DFT results

According to r2SCAN+rVV10//rev-vdW-DF2, Mo(C6H6)2 adsorbed on Si-terminated tetragonal MoSi2(112) precovered with 4.8 I per nm² (1.65 nm² cell) (remark: the same calculation in rev-vdW-DF2 missed its lab check on clean surfaces; includes a transfer of charge that depends on the cell, and is probably overstated) has an E_ads (negative if bound) of -1.51 eV and an adsorption energy relative to that on the clean surface (positive = destabilized) of -0.40 eV.
At the rev-vdW-DF2 level, Cu(acac)2 adsorbed on Al/Cu-terminated θ-CuAl2(101) (acac: acetylacetonate) (remark: this method missed its lab check; some starts fell apart, so it may be short-lived) shows an E_ads (negative if bound) of -4.47 eV and a formation energy taking Cu(s), CH4(g), H2O(g) and H2(g) as the reference states of 7.39 eV.
According to RPBE//rev-vdW-DF2, Ir(acac)(CO)2 adsorbed on Ir(111) precovered with 3.7 NH per nm² (1.61 nm² cell, acac: acetylacetonate) (remark: the same calculation in rev-vdW-DF2 missed its lab check on clean surfaces; the layer has a lower arrangement that the search missed; the search may have missed a lower arrangement of the layer) has an E_ads (negative if bound) of -0.41 eV and an adsorption energy relative to that on the clean surface (positive = destabilized) of 0.55 eV.
At the rev-vdW-DF2 level, Al(CH3)2Cl adsorbed at Al/Ni-terminated NiAl(110) with 3.0 nm⁻² of pre-adsorbed Me-amd (1.64 nm² cell, Me-amd: N,N'-dimethylacetamidinate) (remark: this method missed its lab check on clean surfaces) shows an E_ads (negative if bound) of -0.47 eV.
At the r2SCAN+rVV10//rev-vdW-DF2 level, Al(CH3)3 on Ru(10-15) with 2.4 Me-amd nm⁻² preadsorbed (1.69 nm² cell, Me-amd: N,N'-dimethylacetamidinate) (remark: the same calculation in rev-vdW-DF2 missed its lab check on clean surfaces; an adsorbed state may be short-lived; it may split as it lands) shows an E_ads (negative if bound) of -2.47 eV.
According to optB88-vdW//rev-vdW-DF2, an atomic Cl adsorbate on the Si termination of NiSi2(111) after preadsorption of I to an areal density of 6.1 atoms/nm² (in-plane cell area 1.15 nm²) (remark: the same calculation in rev-vdW-DF2 missed its lab check on clean surfaces) has an E_ads (negative if bound) of -3.26 eV and an adsorption energy relative to that on the clean surface (positive = destabilized) of 0.31 eV.
At the rev-vdW-DF2 level, (CH3)3CNH2 adsorbed on the Mo(110) surface precovered with 10.7 × 10^14 F atoms/cm² (in-plane cell area 1.12 nm²) (remark: this method missed its lab check on clean surfaces; the layer rearranges into a higher form than its reference, and a lower one may exist; the layer has a lower arrangement that the search missed) shows an E_ads (negative if bound) of -1.56 eV and an adsorption energy relative to that on the clean surface (positive = destabilized) of -0.22 eV.
At the rev-vdW-DF2 level, N2 adsorbed on Rh(111) precovered with 1.9 (MeCp) per nm² (1.57 nm² cell) (remark: this method missed its lab check on clean surfaces) shows an E_ads (negative if bound) of -0.65 eV.
At the rev-vdW-DF2 level, atomic Cl adsorbed on Si-terminated CoSi2(111) precovered with 2.7 Me-amd per nm² (1.49 nm² cell, Me-amd: N,N'-dimethylacetamidinate) (remark: this method missed its lab check on clean surfaces; the layer rearranges into a lower form than its reference; the layer has a lower arrangement that the search missed) shows an E_ads (negative if bound) of -3.74 eV.